Computed values

baddeleyite-type titanium dioxide; DFT-PBEsol; cell parameter a: 4.788 Å; b lattice parameter: 4.871 Å; lattice parameter c: 5.006 Å; crystal density: 4.614 g/cm3; nearest-neighbor distance averaged over all atoms: 1.917 Å; ∠(a, c) of the conventional cell: 100.0 deg [measured: density = 4.72 g/cm³ (akaogiite)]
hafnium carbide (P6_3/mmc, No. 194); DFT-PBEsol; computed bandgap energy: 0.00 eV